r2SCAN gives the (11-20) surface of K2CuCoH6 (space group P-3m1) (5.6 Å film) a CBM depth below vacuum of 1.1 eV.

BEEF-vdW predicts that a (010)-oriented monoclinic CuInGa3 surface (space group P2_1/m) (3.9-Å-thick slab) has a work function of 4.4 eV.

PBEsol predicts that a (110)-oriented tetragonal V4Fe5Al surface (space group P4/mmm) (8.0-Å-thick slab) has a net magnetic moment μ of 0.0 μB per atom.

PBEsol gives Ti at the W position (Ti_W) (next to 7 Ta and 7 W) in orthorhombic Ta7W5 (space group Cmmm) (substitution level 1/10) an electronic density of states near the Fermi level (within about 0.4 eV) of 0.916 states/eV per atom.

r2SCAN predicts that a neutral vacant B site (Va_B) in trigonal Ga3BAs4 (space group P3m1) (32-site supercell) has an electronic density of states near the Fermi level (within about 0.4 eV) of 0.163 states/eV per atom.

PBEsol gives a neutral Cr vacancy in CrAu5 (space group Cmmm) (24-atom cell) an electronic density of states near the Fermi level (within about 0.4 eV) of 0.408 states/eV per atom, a degree of spin polarisation around EF of 6.19 %, a net spin magnetic moment per cell of 4.484 μ_B and a largest local magnetic moment (spin contribution) of 3.686 μ_B.

HSE06 predicts that a thin film exposing the (311) face of YbAl3 (thickness: approx. 8 Å) has an electronic density of states near the Fermi level (within about 0.2 eV) of 0.378 states/eV per atom.

r²SCAN+SOC gives hexagonal ScCuIn (space group P-62m) (remark: doubtful: it includes the strain energy of another functional's geometry) an E_form of -0.4 eV/atom.

TM predicts that Zn at the As position (Zn_As) (8-fold site) in monoclinic NbAs2 (space group C2/m) (substitution level 1/24) (remark: doubtful: it includes the strain energy of another functional's geometry) has a substitutional energy of 2.3 eV.

HSE12s predicts that Mo at the Nb position (Mo_Nb) (site 1 of 3) in monoclinic Nb5Ru (space group C2/m) (substitution level 1/20) has an electronic density of states near the Fermi level (within about 0.4 eV) of 0.664 states/eV per atom.

r²SCAN+SOC predicts that Hf at the Nb position (Hf_Nb) (site 2 of 2) in tetragonal TaNb5Ir2 (space group P-4m2) (substitution level 1/20) (remark: doubtful: it includes the strain energy of another functional's geometry) has a substitutional energy of -0.2 eV.

BEEF-vdW predicts that Bi at the Nb position (Bi_Nb) in cubic Li3LaNb4O12 (space group Im-3) (substitution level 1/8) has an electronic density of states near the Fermi level (within about 0.4 eV) of 0.121 states/eV per atom.

PBEsol predicts that a neutral O interstitial in TiMo6Al (space group C2/m) (24-atom cell) has an electronic density of states near the Fermi level (within about 0.4 eV) of 0.637 states/eV per atom.

HISS gives a (001)-oriented monoclinic LaZnGa3 surface (space group P2_1/m) (5.7-Å-thick slab) (remark: doubtful: it includes the strain energy of another functional's geometry) a surface energy γ of 0.6 J m-2.

r2SCAN predicts that In at the Ge position (In_Ge) (8-fold site) in trigonal PdNi5PtGe4 (space group P3m1) (substitution level 1/12) has a unit cell dimension a of 3.944 angstrom, a c-axis length of 11.16 angstrom, a doped-site bond distance d_avg, averaged over the 8 nearest neighbours of 2.659 angstrom and a relative change in mean atomic volume of 1.010 %.

HISS predicts that a thin film exposing the (100) face of Ti2RuSi2 (thickness ≈ 9 Å, indices referred to the ordered cell, Ta substituted for the outermost Ti) has a calculated E_gap of 0.0 eV.